{"compound": "LaFeRuGe2", "space_group": "I-4m2, #119", "method": "r2SCAN meta-GGA", "volume per atom [Å^3/atom]": 18}
{"compound": "NaCaTi2VSiO10", "space_group": "C2", "method": "r2SCAN meta-GGA", "bulk modulus B_0 [GPa]": 98}